Calculations on the reaction CH3CH(CH3)OH* → CH3CH(CH3)O* + H* on Rh(111) precovered with 3.0 CH2CHCH2 per nm² (1.01 nm² cell) with r²SCAN+rVV10//rev-vdW-DF2 (remark: the same calculation in rev-vdW-DF2 missed its lab check on clean surfaces' barriers; any barrier to entering the layer is left out; the slab's lower magnetic state isn't used) yield a transition-state energy referenced to the vapor-phase reactant of -0.15 eV.

Calculations on ScBr₃* dissociation to ScBr₂* and Br* on the Al/Sc-terminated Al₃Sc(111) surface at a preadsorbed CH₃CH(CH₂)CH₃ coverage of 3.4 nm⁻² (A = 1.16 nm²) with r²SCAN+rVV10//rev-vdW-DF2 (remark: the same calculation in rev-vdW-DF2 missed its lab check on clean surfaces' barriers; the barrier may be too high, as the path starts above the reactants' lowest state; the saddle has no imaginary mode on a rigid slab; the layer rearranges into a higher form than its reference, and a lower one may exist) yield an ETS(covered) − ETS(clean), both relative to the gas phase of 1.44 eV.